Simulation summary

At the r²SCAN, with a core hole level, SrZnSb2 (space group Pnma) shows a mean EB(Sb 3d5/2) with the core hole included of 527.64 eV and a maximum Sb 3d5/2 BE difference between sites of 0.27 eV.